First-principles data

When the (100) facet of Br2CsF2Rb (space group No. 107) (film thickness 8.3 Å) is calculated with r2SCAN, the conduction band minimum below the vacuum level is 2.96 eV.
When CuAg3Sb4S8 (space group Pm) is calculated with r2SCAN, the cell volume per atom is 23.0 Å3/atom.
When the Ir_Mg defect in ilmenite-type MgO3Si (1 of 14 replaced) is calculated with BLYP (remark: doubtful: it includes the strain energy of another functional's geometry), the ΔE_sub is 8.30 eV.
When the (001) facet of AlF5V (space group No. 71) (film thickness 7.6 Å) is calculated with r2SCAN+D3(BJ)-ATM (remark: doubtful: it includes the strain energy of another functional's geometry), the specific surface energy is 1.11 J m⁻².
When the Br_Te defect (site 4 of 4) in a sheet of Se2Te2TiZr (1 of 12 replaced) is calculated with AM05 (remark: doubtful: it includes the strain energy of another functional's geometry), the ΔE_sub is -1.08 eV.
When Co6Nb5Ti (space group No. 71) is calculated with r2SCAN, the cell parameter a is 4.161 Å, the lattice parameter b is 6.624 Å, the unit-cell parameter c is 11.91 Å, the crystallographic density Dx is 8.760 g/cm^3, the average nearest-neighbor distance is 2.506 Å and the average nearest-neighbor distance around Co (CN = 13) is 2.730 Å.
When the (10-10) facet of InScTe2 (space group No. 166) (film thickness 10.8 Å) is calculated with PBEsol, the calculated band-gap energy is 0.00 eV.
When B6P3AsSb2 (space group Cm) is calculated with PBE0-1/3, the calculated largest energy gap near the Fermi level is 2.359 eV and the calculated gap between the highest occupied and lowest unoccupied levels is 2.359 eV.